First-principles data

Calculations on Ni2Co5Cu (space group Cmmm, orthorhombic) with DFT (LDA) yield an atomic volume of 10 Å³ per atom.